Calculated properties

BaAuAs [P63/mmc], holes by r²SCAN with spin–orbit coupling (remark: The undoped crystal's own electrons and holes change the coefficient by 10 μV/K or more up to 10²⁰ per cm³ at 300 K, up to 10²⁰ at 600 K and up to 10²⁰ at 900 K, and the second set's often at heavier doping and lower temperature too. Those values, of which some even have their sign reversed, hang on the overlap, and on giving electrons and holes the same relaxation time. r2SCAN can close a real gap) => Seebeck coefficient at 300 K (doping 1e+18 per cm³) 15 μV/K, Seebeck coefficient at 300 K (doping 1e+19 per cm³) 17 μV/K, Seebeck coefficient at 300 K (doping 1e+20 per cm³) 14 μV/K, Seebeck coefficient at 300 K (doping 1e+21 per cm³) 23 μV/K
triclinic Ba$_{3}$P$_{2}$Se$_{4}$O$_{4}$ [P-1], conduction electrons by HSE06 with spin–orbit coupling => Seebeck coefficient at 300 K (doping 1e+18 per cm³) -503 μV/K, Seebeck coefficient at 300 K (doping 1e+19 per cm³) -309 μV/K, Seebeck coefficient at 300 K (doping 1e+20 per cm³) -137 μV/K, Seebeck coefficient at 300 K (doping 1e+21 per cm³) -12 μV/K
NbSe2Br2 [P-1], electrons by HSE06 with spin–orbit coupling => Seebeck coefficient at 300 K (doping 1e+18 per cm³) -610 μV/K, Seebeck coefficient at 300 K (doping 1e+19 per cm³) -412 μV/K, Seebeck coefficient at 300 K (doping 1e+20 per cm³) -220 μV/K, Seebeck coefficient at 300 K (doping 1e+21 per cm³) -73 μV/K
orthorhombic Nb$_{2}$TiUO$_{10}$ [Fddd], conduction electrons by HSE06 with spin–orbit coupling (remark: The electrons are so heavy that they may hop rather than move in bands, which the calculation assumes) => Seebeck coefficient at 300 K (doping 1e+18 per cm³) -793 μV/K, Seebeck coefficient at 300 K (doping 1e+19 per cm³) -595 μV/K, Seebeck coefficient at 300 K (doping 1e+20 per cm³) -396 μV/K, Seebeck coefficient at 300 K (doping 1e+21 per cm³) -196 μV/K
monoclinic InTeO$_{3}$Cl [P2$_{1}$/c], holes by r²SCAN with spin–orbit coupling => Seebeck coefficient at 300 K (doping 1e+18 per cm³) 696 μV/K, Seebeck coefficient at 300 K (doping 1e+19 per cm³) 498 μV/K, Seebeck coefficient at 300 K (doping 1e+20 per cm³) 301 μV/K, Seebeck coefficient at 300 K (doping 1e+21 per cm³) 111 μV/K
AuInTe2 [I-42m], electrons by r²SCAN with spin–orbit coupling => Seebeck coefficient at 300 K (doping 1e+18 per cm³) -343 μV/K, Seebeck coefficient at 300 K (doping 1e+19 per cm³) -161 μV/K, Seebeck coefficient at 300 K (doping 1e+20 per cm³) -79 μV/K, Seebeck coefficient at 300 K (doping 1e+21 per cm³) -28 μV/K
trigonal Ba$_{3}$P$_{2}$S$_{8}$ [P-3m1], holes by r²SCAN with spin–orbit coupling => Seebeck coefficient at 300 K (doping 1e+18 per cm³) 521 μV/K, Seebeck coefficient at 300 K (doping 1e+19 per cm³) 322 μV/K, Seebeck coefficient at 300 K (doping 1e+20 per cm³) 129 μV/K, Seebeck coefficient at 300 K (doping 1e+21 per cm³) 64 μV/K
BaIn2 [Imma], electrons by HSE06 with spin–orbit coupling => Seebeck coefficient at 300 K (doping 1e+18 per cm³) 1 μV/K, Seebeck coefficient at 300 K (doping 1e+19 per cm³) 1 μV/K, Seebeck coefficient at 300 K (doping 1e+20 per cm³) -1 μV/K, Seebeck coefficient at 300 K (doping 1e+21 per cm³) 0 μV/K